Simulation summary

Calculations on La on Si's site in MoSi2 in I4/mmm with RPBE on r2SCAN geometries (remark: not checked against measurements; may not be converged with the cell's size) yield a defect formation energy of dissolved La, chemical potentials fixed by bulk La and bulk Si of 4.62 eV.
Calculations on W(Rh) in RhAl in Pm-3m with optB86b-vdW on r2SCAN geometries (remark: not checked against measurements) yield a defect formation energy of dissolved W, chemical potentials fixed by bulk W and bulk Rh of 2.92 eV.
With DFT (r2SCAN), we obtain for In(i) in TiN in Fm-3m (remark: not checked against measurements; it pushes an atom of Ti off its site) an In defect formation energy (reference: elemental bulk In) of 14.57 eV.
With DFT (r2SCAN), we obtain for Os(i) in Mo2C in Pbcn (remark: not checked against measurements) an Os defect formation energy (reference: elemental bulk Os) of 6.18 eV.